DFT results

Crystal & Space group & Functional & abs(CQ) for K [MHz] & Highest nuclear quadrupole resonance frequency of potassium [MHz] & Vzz(Zn) [×10²¹ V/m²] & Asymmetry parameter of the electric field gradient at Zn & abs(CQ) for Zn [MHz] & Highest nuclear quadrupole resonance frequency of zinc [MHz] \\
\hline
tetragonal Rb2KZnCl5 & I4/mcm, tetragonal & r2SCAN+rVV10 & 0.921 & 0.461 & -0.69 & 0.00 & 2.02 & 0.607 \\